Simulation summary

- monoclinic LaSeO3F (P21/m, #11): DFT-PBEsol hole mass (harmonic mean over directions) 1.974 m_e, shear modulus (Hill average) 14.47 GPa, Young's modulus (Hill average) 38.52 GPa, Poisson's ratio (Hill average) 0.331, longitudinal speed of sound in a polycrystal 3.729 km/s